First-principles data

Task: estimate the ωB97M-V//r²SCAN+rVV10 result for the reaction In(CH3)3(g) → In(CH3)2* + CH3* (dissociative adsorption) at two atoms of one trimer (bare As and bare As) on bare InAs(111)B-(2×2) (1.92 nm² supercell) (remark: r2SCAN+rVV10 missed its lab check on barriers; other bonds change too).
Answer: reverse barrier 1.16 eV

Q: What does ωB97M-V//r²SCAN+rVV10 give for the etch step *TiF + HF(g) → *TiF-F + H (on 1 O) (HF splitting its H-F bond) on fluorinated anatase TiO2(001), with 4.7 terminal F per nm² (1.28 nm² cell) (remark: not checked against measurements; a higher saddle may lie on the way; the saddle covers only a later part of the step; the saddle covers only part of the step)?
A: The reverse barrier is 0.85 eV.

Task: estimate the LC-ωPBE result for a Ge dangling bond bonded to two Si atoms and one Ge atom near the interface between SiO2 and fully relaxed Si0.25Ge0.75(001) (0.9 Å into the Si0.25Ge0.75 from interface 1, total charge 0, reaction: Ge• + H2O → Ge-OH + H) (remark: one path at one site in one model; the released atom ends up bonded, not free; the products have a lower arrangement; not checked against measurements).
Answer: reverse barrier 0.59 eV and reaction energy (final less initial state) 0.70 eV

Task: estimate the r²SCAN+rVV10 result for the reaction RuCp2 → C10H9Ru* + H* (dissociative adsorption) on Pt(111), with a quarter layer of O in fcc hollows (2×2) (1.07 nm² cell) (remark: this method missed its lab check on barriers; a higher saddle may lie on the way; its electronic state is in doubt; the saddle covers only a later part of the step; the saddle covers only part of the step).
Answer: reverse barrier 0.13 eV

Q: What does r²SCAN+rVV10 give for a vacant O site near the amorphous SiO2/monolayer MoS2 interface (4.5 Å into the amorphous SiO2 from interface 1, total charge +1, reaction: Si-H-Si → Si-Si + H on a nearby anion) (remark: one path at one site in one model; the products have a lower arrangement; not checked against measurements)?
A: The reverse barrier is 1.50 eV and the reaction energy (final less initial state) is 0.57 eV.

Task: estimate the HSE result for a near-interface Si dangling bond with three Si back-bonds at HfO2/Si(001) (0.6 Å into the Si from interface 1, the upper (001) face of Si against HfO2, total charge -1, reaction: Si-H + H in a bond of the channel → bare Si + H2) (remark: one path at one site in one model; the products have a lower arrangement; this method missed its lab check).
Answer: reverse barrier 0.72 eV and reaction energy (final less initial state) 0.15 eV

Task: estimate the r²SCAN result for a normal near-interface C-C bond in model 4 of the polar-face SiO2/4H-SiC stack (1.1 Å into the 4H-SiC from interface 1, the Si face, (0001), of 4H-SiC against SiO2, total charge +1, reaction: among the atoms of C-H-C, a step that breaks C-H and forms C-C and O-H) (remark: one path at one site in one model; a more direct path may be much lower; the products have a lower arrangement; not checked against measurements).
Answer: reverse barrier 1.05 eV

Q: What does r²SCAN+rVV10 give for a near-interface Ge dangling bond with three Ge back-bonds at Al2O3/Ge(001) (0.7 Å into the Ge from interface 1, the upper (001) face of Ge against Al2O3, total charge 0, reaction: among the atoms of Ge-H + HF, a step that breaks Ge-F, Ge-H, Ge-O, Al-O, O-Al and O-H and forms Ge-O, Ge-O, Ge-F, Al-O, Al-O, Al-F and H-H) (remark: one path at one site in one model; a more direct path may be much lower; an end point may not be fully relaxed; may include a change elsewhere in the stack; more than one step, with one saddle converged; not checked against measurements)?
A: The reverse barrier is 1.06 eV.

Q: What does r²SCAN give for an As3≡Ga• dangling bond near the HfO2/GaAs(110) interface (1.0 Å into the GaAs from interface 2, the lower (110) face of GaAs against HfO2, total charge 0, reaction: Ga• + H2O → Ga-OH + H) (remark: one path at one site in one model; the released atom ends up bonded, not free; not checked against measurements)?
A: The reverse barrier is 0.87 eV.

Q: What does HSE06-D3(BJ)//r²SCAN+rVV10 with a ωB97M-V cluster correction give for the etch step (*Si)(*SiH)2SiBr + Br(g) → (*SiH)2SiBr2 + *Si• (Br• breaking the Si-Si back bond) on H-terminated Si(110) with one H per top-layer Si atom (1.25 nm² supercell) (remark: r2SCAN+rVV10 missed its lab check on barriers; a barrierless path may exist; a lower path may exist; semilocal DFT tends to lower or remove radicals' barriers; the etchant has already bound at the start; the saddle covers only part of the step; the saddle may be that of another motion)?
A: The reverse barrier is 0.96 eV.

Task: estimate the HSE result for vacant O site near the boundary between non-crystalline La2O3 and non-crystalline SiO2 (1.2 Å into the amorphous SiO2 from interface 1, total charge 0, reaction: Si-Si + HF → Si-F + H-Si) (remark: one path at one site in one model; may include a change elsewhere in the stack; the products have a lower arrangement; not checked against measurements).
Answer: reverse barrier 2.77 eV and reaction energy (final less initial state) -1.17 eV

Task: estimate the HISS result for a Si dangling bond (backed by three O) near the interface of SiO2 on Si0.5Ge0.5(001) strained to Si (3.6 Å into the amorphous SiO2 from interface 2, total charge 0, reaction: Si-F + H2O → Si-OH + HF) (remark: one path at one site in one model; the products have a lower arrangement; not checked against measurements).
Answer: reverse barrier 0.70 eV and reaction energy (final less initial state) 0.69 eV

Task: estimate the HSE result for N vacancy close to the GaN(0001)/Al2SiO5 interface (6.2 Å into the GaN from interface 2, the N face, (000-1), of GaN against Al2SiO5, total charge +2, reaction: H in the N vacancy → the vacancy + H on a nearby anion) (remark: one path at one site in one model; the products have a lower arrangement; not checked against measurements).
Answer: reverse barrier 0.92 eV and reaction energy (final less initial state) 1.39 eV

Task: estimate the rev-vdW-DF2//r²SCAN+rVV10 result for the etch step H2O2(g) → H2O (near the surface, with no covalent bond to it) + O (on the site's neighbour Ge and a further Ge), with the surface's Ge-Ge parted (the first reaction of H2O2 near the Si-Ge back bond of (*Ge)(*GeH)(*Si)SiH) on Si0.5Ge0.5(100)-(2×1):H (one H per dimer atom) (near the site: one Ge that starts bonded to Si at 2.40, Ge at 2.43, Ge at 2.45 and Ge at 2.45 Å, 1.22 nm² cell) (remark: r2SCAN+rVV10 missed its lab check on barriers; a structure isn't fully relaxed; another bond may react more easily; one random arrangement of the alloy).
Answer: reverse barrier 1.94 eV

Q: What does r²SCAN+rVV10 give for a near-interface Si dangling bond with three Si back-bonds at HfSiO4/Si(001) (0.6 Å into the Si from interface 1, the upper (001) face of Si against HfSiO4, total charge 0, reaction: Si• + H2S → Si-SH + H) (remark: one path at one site in one model; a route with other bond changes is lower; the released atom ends up bonded, not free; an end point may not be fully relaxed; more than one step, with one saddle converged; not checked against measurements)?
A: The reverse barrier is 0.37 eV.

Task: estimate the RPBE//r²SCAN+rVV10 result for the etch step *Al + *NH2 + HCl(g) + H2O(g) → *Al-Cl + H2O(g) + NH3(g) (HCl turning NH2 into NH3, with H2O as the proton's relay) on AlN(10-10) surface with one NH2 on every surface Al atom and one H on every surface N atom (cell area 0.93 nm²) (remark: not checked against measurements; a higher saddle may lie on the way; the saddle covers only a later part of the step; the saddle covers only part of the step).
Answer: reverse barrier (from the adsorbed products) 1.00 eV

Task: estimate the r²SCAN+rVV10 result for an O vacancy near the interface of SiO2 deposited on the polar faces of Al0.25Ga0.75N (1.1 Å into the amorphous SiO2 from interface 2, the N face, (000-1), of Al0.25Ga0.75N against SiO2, total charge 0, reaction: Si-Si + H2O → Si-OH + H-Si) (remark: one path at one site in one model; the bonds that change differ from those named; an end point may not be fully relaxed; more than one step, with one saddle converged; the path dips below its end; not checked against measurements).
Answer: reverse barrier 1.55 eV

Task: estimate the RPBE//r²SCAN+rVV10 result for the etch step *TiF3 + HF(g) → *TiF3-F + H (on 1 O), where F is shared with Ti, Sr and Sr (HF splitting its H-F bond; once the site has reacted with 3 HF) on clean TiO2-terminated (001) surface of tetragonal SrTiO3 (1.21 nm² supercell) (remark: not checked against measurements; the product isn't quite the equation's).
Answer: reverse barrier (from an intermediate) 1.03 eV

Q: What does RPBE//r²SCAN+rVV10 give for the reaction N-H* + SiH2(NEt2)2 → N-SiH2(NEt2)* + HNEt2 (first ligand exchange) on TiN(111), with a full layer of NH in the places of the next N (0.93 nm² cell) (remark: r2SCAN+rVV10 missed its lab check on barriers; a higher saddle may lie on the way; crowded by its periodic images; the by-product is still bonded)?
A: The reverse barrier (from the adsorbed products) is 0.23 eV.

Q: What does HSE give for an As–As bonded As dangling bond with two further Ga back-bonds, close to the Al2O3-on-As-terminated GaAs(001) interface (1.2 Å into the GaAs from interface 1, the upper As-terminated (001) face of GaAs against Al2O3, total charge 0, reaction: As-H → bare As + H in a nearby bond) (remark: one path at one site in one model; the bonds that change differ from those named; an end point may not be fully relaxed; more than one step, with one saddle converged; the path dips below its end; the products have a lower arrangement; not checked against measurements)?
A: The reverse barrier is 0.68 eV.

Q: What does RPBE//r²SCAN+rVV10 give for the reaction Si-O-H* + SiH3(NiPr2) → Si-O-SiH3* + HNiPr2 (next cycle's ligand exchange; following O-H* + SiCl4 → O-SiCl3* + HCl and then O-SiCl3* + H2O → O-SiCl2(OH)* + HCl and then O-SiCl2(OH)* + H2O → O-SiCl(OH)2* + HCl and then O-SiCl(OH)2* + H2O → O-Si(OH)3* + HCl; the grafted Si is bonded to one O of the surface) on OH-terminated α-cristobalite SiO2(101) with 4.9 OH nm⁻² as single silanols (cell area 1.63 nm²) (remark: r2SCAN+rVV10 missed its lab check on barriers; a higher saddle may lie on the way; a lower path may exist; the by-product is still bonded; the saddle covers only part of the step)?
A: The reverse barrier (from the adsorbed products) is 0.26 eV.

Task: estimate the HSE06-D3(BJ)//r²SCAN+rVV10 result for the etch step (*N)3Si(NH2) + HF(g) + HF(g) → (*N)3SiF + HF(g) + NH3(g) (HF replacing NH2, with a second HF as the proton's relay) on amorphous Si3N4 with 4.3 NH2 and 4.3 NH per nm² (at a site where one Si atom starts bonded to N at 1.73, N at 1.73, N at 1.79, N at 1.79 Å, 1.16 nm² cell) (remark: r2SCAN+rVV10 missed its lab check on barriers; a higher saddle may lie on the way; its edge-sharing tetrahedra may be unusually reactive; one patch of a glass that a learned potential made; one site of one small amorphous model; the saddle covers only a later part of the step; the saddle covers only part of the step; the surface is metastable, as it has a lower form).
Answer: reverse barrier (from the adsorbed products) 0.97 eV

Task: estimate the HISS result for a Si dangling bond back-bonded to two O atoms and one Si atom near the SiO2/Si0.75Ge0.25(110) interface (Si0.75Ge0.25 strained to Si) (1.4 Å into the amorphous SiO2 from interface 1, total charge 0, reaction: Si• + H2S → Si-SH + H) (remark: one path at one site in one model; the bonds that change differ from those named; the released atom ends up bonded, not free; an end point may not be fully relaxed; more than one step, with one saddle converged; not checked against measurements).
Answer: reverse barrier 1.67 eV

Task: estimate the HSE result for a Si dangling bond back-bonded to three O atoms near the Si(001)/SiO2 interface, model 2 (2.6 Å into the amorphous SiO2 from interface 1, total charge +1, reaction: Si-H → bare Si + H on a nearby anion) (remark: one path at one site in one model; the products have a lower arrangement; this method missed its lab check).
Answer: reverse barrier 0.66 eV

Q: What does ωB97M-V//r²SCAN+rVV10 give for the etch step *InCl2 + Cl2(g) → *InCl2-Cl + Cl (on 1 P), where Cl is shared with In (Cl2 splitting its Cl-Cl bond; once the site has reacted with 2 Cl2) on clean InP(110) slab (1.47 nm² supercell) (remark: not checked against measurements; a barrierless path may exist; a higher saddle may lie on the way; a lower path may exist; the reference surface relaxed to a lower form; the saddle covers only a later part of the step; the saddle covers only part of the step)?
A: The reverse barrier is 0.22 eV.

Q: What does RPBE//r²SCAN+rVV10 give for the reaction PH2C(CH3)3(g) → PHC(CH3)3* + H* (dissociative adsorption) at the two atoms of one dimer (bare As and bare As) on β phase of the c(4×4) reconstruction of clean AlAs(001) (middle dimer in the block, 1.28 nm² in-plane cell) (remark: r2SCAN+rVV10 missed its lab check on barriers; other bonds change too)?
A: The reverse barrier is 0.43 eV.

Q: What does r²SCAN+rVV10 give for a normal Ge-Ge bond close to the Ge(001)/GeO2 interface in model 2 (0.0 Å into the Ge from interface 1, total charge 0, reaction: Ge-Ge + HF → Ge-F + H-Ge) (remark: one path at one site in one model; may include a change elsewhere in the stack; the products have a lower arrangement; not checked against measurements)?
A: The reverse barrier is 1.14 eV and the reaction energy (final less initial state) is 0.69 eV.

Q: What does ωB97M-V//r²SCAN+rVV10 give for the etch step *Ga + *OH + HF(g) + HF(g) → *Ga-F + HF(g) + H2O(g) (HF turning OH into H2O, with a second HF as the proton's relay) on GaN(0001) with three OH and one H2O per four top-layer Ga atoms, one on each (1.05 nm² supercell) (remark: not checked against measurements; a higher saddle may lie on the way; the polar slab has an unscreened field; the saddle covers only a later part of the step; the saddle covers only part of the step; the saddle may be that of another motion; the surface is metastable, as it has a lower form)?
A: The reverse barrier (from an intermediate) is 0.44 eV.

Q: What does RPBE//r²SCAN+rVV10 give for the reaction H* + H* → H2(g) (recombinative desorption) at two top atoms that face each other across a trough (Ga-H and P-H) on otherwise clean GaP(110) surface (cell area 1.25 nm²) (remark: r2SCAN+rVV10 missed its lab check on barriers; a state may be no true minimum)?
A: The reverse barrier (from the adsorbed products) is 0.81 eV.

Q: What does RPBE//r²SCAN+rVV10 give for the ligand transfer Cl* + Hacac → acac* + HCl, which hands acac to a top Hf atom (originally bonded to 4 O and 3 Cl) on m-HfO2(-111) chlorinated to 9.2 Cl per nm² (1.31 nm² supercell) (remark: r2SCAN+rVV10 missed its lab check on barriers; a far lower form of the product probably exists; a higher saddle may lie on the way; a lower path may exist; includes the strain of a crowded layer)?
A: The reverse barrier (from the adsorbed products) is 0.78 eV.

Task: estimate the HSE result for an unsaturated bond on a Ga atom bonded to three N atoms, close to the interface of SiO2 on the polar faces of GaN (0.7 Å into the GaN from interface 1, the Ga face, (0001), of GaN against SiO2, total charge 0, reaction: among the atoms of Ga-H + HF, a step that breaks Ga-O and F-H and forms Ga-F and H-H) (remark: one path at one site in one model; a more direct path may be much lower; the H2 is bound to the site; an end point may not be fully relaxed; the top is that of the reactants' approach, before the bond breaks; more than one step, with one saddle converged; the path dips below its end; not checked against measurements).
Answer: reverse barrier 0.88 eV

Task: estimate the r²SCAN+rVV10 result for the etch step PF3(g) → F (on 2 Mg) + PF2 (on 2 Mg and 1 O), with the surface's Mg-O parted (PF3 breaking its P-F bond) on bare MgO(100) (1.41 nm² cell) (remark: not checked against measurements; the path starts from an adduct; the product is barely a minimum; the saddle covers only a later part of the step; the saddle covers only part of the step; the saddle may be that of another motion).
Answer: reverse barrier 0.00 eV